DFT results

| formula | symmetry | theory | result |
|---|---|---|---|
| LiGaSi2 | Imm2 | DFT-r2SCAN | density 3.15 g/cm³; cohesive energy 3.57 eV/atom |
| C1 Co9 F9 Mg3 N1 O39 Si16 | P1 | r2SCAN+U+rVV10 | bulk modulus 66 GPa |